PBEsol on r²SCAN geometries predicts that palladium on a tantalum site at a coherent twin boundary (CTB) on (112) in Ta (tantalum) [Im-3m, #229] (translated along the interface relative to the ideal geometry) (remark: not checked against measurements) has an E_seg at the site nearest the fault plane, negative for binding of 0.010 eV.
r²SCAN (VASP) predicts that Si substituting for In at an intrinsic stacking fault (ISF) on (111) in InAs (indium arsenide) [F-43m, #216] (charge state +1) (remark: not checked against measurements; uncertain by about 0.005 eV from the potential step across the fault) has a dopant segregation energy at the site closest to the fault plane, taken from the side of the polar fault with the lower dopant energy, negative values meaning segregation is favored of 0.026 eV and a minimum segregation energy over sites near the planar fault, for the side of the polar fault on which the defect has the lower energy, negative if bound to the fault of -0.007 eV.
r2SCAN gives Mg substituting for Ga at the I1 intrinsic stacking fault on (0001) in GaN (gallium nitride) [P6_3mc, #186] (charge state -1) (remark: not checked against measurements) a dopant segregation energy at the site closest to the fault plane, taken from the side of the polar fault with the lower dopant energy, negative values meaning segregation is favored of 0.085 eV and a minimum segregation energy over sites near the planar fault, for the side of the polar fault on which the defect has the lower energy, negative if bound to the fault of 0.001 eV.
PBEsol on rescaled r²SCAN geometries (VASP) gives N on Si's site at the coherent twin boundary on (111) in Si [Fd-3m] (charge +1) (remark: not checked against measurements) an E_seg at the site nearest the fault plane, negative for binding of -0.004 eV and a segregation energy at the lowest-energy site near the fault (negative = bound) of -0.002 eV.
RPBE on rescaled rev-vdW-DF2 geometries predicts that substitutional N at a top-layer Al site of the Al-terminated NiAl(100) surface (N shifts off the site during geometry optimization) (remark: the same calculation in rev-vdW-DF2 missed its lab check on pure metals; metastable, as the impurity lies over 1 eV lower away from the site; reference state: run without spin, though it may be magnetic) has an E_segr from a like site at 5.7 Å depth to this site (negative if exothermic) of -1.65 eV.
RPBE on r²SCAN geometries gives aluminum on an iridium site at a coherent twin boundary (CTB) on (111) in Ir (iridium) [Fm-3m, #225] (remark: not checked against measurements; the reference site may not be converged) an E_seg at the site nearest the fault plane, negative for binding of -0.122 eV and a segregation energy at the lowest-energy site near the fault (negative = bound) of -0.109 eV.
PBEsol on rescaled r²SCAN geometries (VASP) gives Sn on As's site at the intrinsic stacking fault on (111) in GaAs [F-43m] (charge -1) (remark: not checked against measurements; uncertain by about 0.005 eV from the potential step across the fault) a dopant segregation energy at the site closest to the fault plane, taken from the side of the polar fault with the lower dopant energy, negative values meaning segregation is favored of -0.009 eV.
HSE06 on r²SCAN geometries predicts that He_i at the (0001) single Shockley SF (4,2) in SiC (silicon carbide) [P6_3mc, #186] (6H, Zhdanov sequence towards the Si face, q = 0) (remark: not checked against measurements) has a segregation energy at the most favorable site in or next to the fault (negative if bound) of 0.000 eV.
RPBE on r²SCAN geometries gives Zr on Al's site at the top of the slip by 1/6[11-2] on (111) in Al [Fm-3m] (remark: not checked against measurements) an E_seg at the site nearest the fault plane, negative for binding of -0.153 eV.
RPBE on r²SCAN geometries gives Pb substituting for Cu at an intrinsic stacking fault (ISF) on (111) in Cu (copper) [Fm-3m, #225] (remark: not checked against measurements) an E_seg at the site nearest the fault plane, negative for binding of -0.074 eV.
r2SCAN gives F on Se's site at the intrinsic stacking fault on (111) in ZnSe [F-43m] (charge +1) (remark: not checked against measurements) a dopant segregation energy at the site closest to the fault plane, taken from the side of the polar fault with the lower dopant energy, negative values meaning segregation is favored of -0.015 eV and a minimum segregation energy over sites near the planar fault, for the side of the polar fault on which the defect has the lower energy, negative if bound to the fault of -0.023 eV.
HSE06 on r²SCAN geometries gives Si on Sb's site at the coherent twin boundary on (111) in GaSb [F-43m] (a rotation twin, charge -1) (remark: not checked against measurements) a dopant segregation energy at the site closest to the fault plane, taken from the side of the polar fault with the lower dopant energy, negative values meaning segregation is favored of 0.036 eV and a minimum segregation energy over sites near the planar fault, for the side of the polar fault on which the defect has the lower energy, negative if bound to the fault of 0.000 eV.